Simulation summary

When rhombohedral lanthanum aluminate in R-3c (-1% [11-20] uniaxial strain) is calculated with GGA-PBEsol, the lowest zone-center optical phonon frequency (negative if imaginary) is -27.72 cm-1.
We ran SevenNet-l3i5 (machine-learned potential) on Cu8PtNi in P2/m and found that its lowest zone-center optical phonon frequency (negative if imaginary) is 50.19 cm-1.
We ran GGA-PBEsol on In4GaP4As in Imm2 and found that its lowest zone-center optical phonon frequency (negative if imaginary) is 45.85 cm-1.
We ran HSE06 hybrid DFT on PdRb2F3Cl in Amm2 (under +2.25% shear between [001] and [010]) and found that its lowest zone-center optical phonon frequency (negative if imaginary) is 57.35 cm-1.
When Mo6Ta4TiZr in C2/m (pressurized to 5 GPa) is calculated with EAM (force field), the lowest zone-center optical phonon frequency (negative if imaginary) is 82.56 cm-1.
When GaNb4C2P in P-6m2 is calculated with PET-MAD-S 1.6 (machine-learned potential), the lowest zone-center optical phonon frequency (negative if imaginary) is 87.83 cm-1.
We ran HSE06+D3 on HRhS2 in Pmn2_1 and found that its lowest zone-center optical phonon frequency (negative if imaginary) is 97.78 cm-1.
We ran GGA-PBEsol on MoMgN2 in P6_3mc and found that its lowest zone-center optical phonon frequency (negative if imaginary) is -81.27 cm-1.